Q: What does r2SCAN give for Zn2Hg2Se3Te in Pm (+2.4% uniaxial strain along [100])?
A: The energy relative to the unstrained cell is 3.834 meV/atom and the uniaxial stress, positive in tension is 1.891 GPa.

Q: What does PET-OMAD-S (machine-learned potential) give for MgAgAs-type LuAuSn (under uniaxial strain of +1.6% in the [001] direction, other dimensions fixed)?
A: The energy relative to the unstrained cell is 2.421 meV/atom and the uniaxial stress, positive in tension is 2.030 GPa.

Q: What does MEAM (force field) give for Mn₂CoNi in Pmmm, orthorhombic (under biaxial strain of +1.2% in the (010) plane)?
A: The energy relative to the unstrained cell is 2.053 meV/atom and the mean in-plane stress, positive in tension is 2.340 GPa.

Q: What does MACE-MPA-0+D3(BJ) (machine-learned potential) give for Mg7ZnO8 in P2/m (+1.5% biaxial strain in the (010) plane)?
A: The energy relative to the unstrained cell is 4.691 meV/atom and the mean in-plane stress, positive in tension is 5.217 GPa.

Q: What does r2SCAN give for ordered Hf₀.₂₅Zr₀.₇₅O₂ in P4̄m2, tetragonal (under biaxial strain of +0.8% in the (001) plane)?
A: The energy relative to the unstrained cell is 2.394 meV/atom and the mean in-plane stress, positive in tension is 4.621 GPa.

Task: estimate the PET-OMat-S (machine-learned potential) result for ordered W₀.₅Mo₀.₅N in P3m1, trigonal (under biaxial strain of +0.75% in the (0001) plane).
Answer: energy relative to the unstrained cell 1.854 meV/atom and mean in-plane stress, positive in tension 3.819 GPa

Task: estimate the PBEsol result for ordered Ge₁.₅Si₁.₅N₄ in Imm2, orthorhombic (under biaxial strain of -2% in the (001) plane).
Answer: energy relative to the unstrained cell 11.39 meV/atom and mean in-plane stress, positive in tension -10.20 GPa

Q: What does PBE+D3(BJ) give for In₈TeS₃Se₄ in P3m1, trigonal (uniaxial strain ∥ [11̄00]: +1%)?
A: The energy relative to the unstrained cell is 0.479 meV/atom and the uniaxial stress, positive in tension is 0.539 GPa.

Task: estimate the PET-OMat-S (machine-learned potential) result for Ba2TiSnO6 in P4/mmm (+1.5% biaxial strain in the (001) plane).
Answer: energy relative to the unstrained cell 5.260 meV/atom and mean in-plane stress, positive in tension 3.927 GPa

Task: estimate the PET-MAD-S 1.6 (machine-learned potential) result for ordered Sn₀.₂₅Si₀.₇₅ in P4̄m2, tetragonal (+3.6% shear, axes [100] and [001]).
Answer: energy relative to the unstrained cell 5.328 meV/atom and shear stress 1.960 GPa

Task: estimate the PET-MAD-S 1.6+D3(BJ) (machine-learned potential) result for YCuTe₂ in P3m1, trigonal (under biaxial strain of +2.4% in the (101̄0) plane).
Answer: energy relative to the unstrained cell 9.180 meV/atom and mean in-plane stress, positive in tension 2.174 GPa

Task: estimate the LDA result for CdZnW₂O₈ in P2, monoclinic (uniaxial strain ∥ [010]: -1.5%).
Answer: energy relative to the unstrained cell 1.096 meV/atom and uniaxial stress, positive in tension -1.894 GPa

Q: What does PET-MAD-S 1.6+D3(BJ) (machine-learned potential) give for HfSi₂O₆ in C222, orthorhombic (+1.2% shear, axes [100] and [001])?
A: The energy relative to the unstrained cell is -0.024 meV/atom and the shear stress is -0.009 GPa.

Q: What does r2SCAN+rVV10 give for WMoS₂Se₂ in P3m1, trigonal (under biaxial strain of +0.75% in the (0001) plane) (remark: doubtful: it includes the strain energy of another functional's geometry)?
A: The energy relative to the unstrained cell is -1.947 meV/atom.

Q: What does PET-MAD-S 1.6+D3(BJ) (machine-learned potential) give for InGa₅N₆ in P31m, trigonal (under biaxial strain of +2% in the (101̄0) plane)?
A: The energy relative to the unstrained cell is 10.84 meV/atom and the mean in-plane stress, positive in tension is 7.111 GPa.

Q: What does PET-MAD-S 1.6+D3(BJ) (machine-learned potential) give for ordered GaSe₀.₂₅S₀.₇₅ in P3m1, trigonal (under biaxial strain of +1.6% in the (0001) plane)?
A: The energy relative to the unstrained cell is 4.911 meV/atom and the mean in-plane stress, positive in tension is 2.133 GPa.

Task: estimate the LDA result for a sheet of MoTe2 (+4% biaxial strain in its plane).
Answer: energy relative to the unstrained cell 35.90 meV/atom and mean in-plane stress, positive in tension 4.016 N/m

Q: What does PET-OMAD-S (machine-learned potential) give for Pt2Mo-type VNi₂ in Immm, orthorhombic (under uniaxial strain of +2% in the [100] direction, other dimensions fixed)?
A: The energy relative to the unstrained cell is 4.419 meV/atom and the uniaxial stress, positive in tension is 6.165 GPa.

Task: estimate the PBE+D3(BJ) result for In2Ga2SSe3 in P3m1 (+4.5% biaxial strain in the (0001) plane).
Answer: energy relative to the unstrained cell 26.31 meV/atom and mean in-plane stress, positive in tension 3.343 GPa

Q: What does LDA give for arsenic triselenide in C2/m, monoclinic (+4.5% biaxial strain in (100), no Poisson relaxation)?
A: The energy relative to the unstrained cell is 31.09 meV/atom and the mean in-plane stress, positive in tension is 4.390 GPa.

Task: estimate the PBEsol result for Hg₆ZnSeTe₆ in R3m, rhombohedral (uniaxial strain ∥ [0001]: +2%).
Answer: energy relative to the unstrained cell 2.291 meV/atom and uniaxial stress, positive in tension 1.146 GPa

Q: What does r2SCAN+D3(BJ)-ATM give for antifluorite Rb2Se in Fm-3m (+2.4% biaxial strain in the (110) plane, other dimensions held)?
A: The energy relative to the unstrained cell is 5.336 meV/atom and the mean in-plane stress, positive in tension is 0.792 GPa.

Q: What does PET-OMat-S (machine-learned potential) give for a 2D slab of H₂CdO₂ (biaxial strain ε∥ = -1%)?
A: The energy relative to the unstrained cell is 0.911 meV/atom and the mean in-plane stress, positive in tension is -0.682 N/m.

Q: What does MACE-MPA-0 (machine-learned potential) give for Zr₅Te₂Se₂ in C2/m, monoclinic (under biaxial strain of +1% in the (100) plane)?
A: The energy relative to the unstrained cell is 1.572 meV/atom and the mean in-plane stress, positive in tension is 1.045 GPa.

Task: estimate the GFN1-xTB (tight binding) result for rock-salt TiN in Fm-3m (-1% biaxial strain in the (110) plane).
Answer: energy relative to the unstrained cell 2.067 meV/atom and mean in-plane stress, positive in tension -3.972 GPa

Task: estimate the PBEsol result for Pt₅AgCu₃Al₃ in P2/m, monoclinic (under biaxial strain of -3% in the (100) plane) (remark: doubtful).
Answer: energy relative to the unstrained cell 27.06 meV/atom

Task: estimate the PET-MAD-S 1.6 (machine-learned potential) result for half-Heusler yttrium palladium bismuthide (uniaxial strain ∥ [110]: +1%).
Answer: energy relative to the unstrained cell 0.829 meV/atom and uniaxial stress, positive in tension 1.043 GPa

Q: What does PET-OMat-S (machine-learned potential) give for YbSi in Cmcm, orthorhombic (under biaxial strain of +3% in the (100) plane)?
A: The energy relative to the unstrained cell is 19.62 meV/atom and the mean in-plane stress, positive in tension is 4.771 GPa.

Task: estimate the PBE result for zinc-blende InAs in F-43m (-1.6% biaxial strain in the (001) plane).
Answer: energy relative to the unstrained cell 3.298 meV/atom and mean in-plane stress, positive in tension -1.146 GPa

Q: What does PBE give for B1 lanthanum arsenide (under biaxial strain of +3% in the (001) plane)?
A: The energy relative to the unstrained cell is 24.05 meV/atom and the mean in-plane stress, positive in tension is 4.089 GPa.

Task: estimate the PBEsol result for ordered Ga₀.₅Al₀.₅Sb in R3m, rhombohedral (+3.38% shear, axes [11̄00] and [112̄0]).
Answer: energy relative to the unstrained cell 3.354 meV/atom and shear stress 1.101 GPa

Q: What does SevenNet-0 (machine-learned potential) give for Fe3Co3Ni4 in P4mm (-1% uniaxial strain along [001])?
A: The energy relative to the unstrained cell is 0.388 meV/atom and the uniaxial stress, positive in tension is -1.068 GPa.